PBEsol predicts that the (100) surface of TbCo2B2 (space group I4/mmm) (3.5 Å film) (remark: not the ground state) has a magnetic moment of 1.42 Bohr magnetons per atom.
r2SCAN gives a (001)-oriented film of Co1 Pt1 (about 7 Å thick, with Rh for the outermost Pt) (remark: doubtful) a magnetic moment of 1.54 Bohr magnetons per atom.